RPBE on r2SCAN+rVV10 geometries run on ferroelectric o-phase (Pca21) Hf0.5Zr0.5O2 (001) layer between two grounded Mo (110) contacts, t = 8 cation planes, ordered alloy, bcc Mo lattice-matched to the film by strain, abrupt single-domain model, P counted from cubic fluorite and pointing bottom to top, interstitial O between planes 1 and 2 (cation planes, from the bottom), one per 79 Å² of interface, uncharged cell (remark: not checked against measurements; the defect may be spread over several sites) finished: formation energy of the added O (relative to O2 at 0 K, uncorrected) = -1.87 eV